compound; space group; system; theory; remark; result
Cu2GeS3; Imm2; +2.4% uniaxial strain along [001]; SOGGA; -; "density of states within about 0.2 eV of the Fermi energy 0.076 states/eV per atom; strain energy E_s 1.677 meV/atom; σ (uniaxial, tension positive) 1.353 GPa"
Sr3Ti2SnO9; P-3m1; -3.6% strain applied along the [11-20] axis; r2SCAN; -; total (electronic + ionic) dielectric constant 93.8
Ba2CaSeO6; Fm-3m; -; r2SCAN; -; "D_calc 5.892 g/cc; average nearest-neighbor distance 2.082 Å; a-axis lattice constant 8.203 Å; average of the 6 shortest interatomic distances from the Ca site 2.285 Å"
PdSi2; Fm-3m; -; LDA; without LO-TO splitting; highest phonon wavenumber at q = 0 (without LO–TO splitting) 275 cm^-1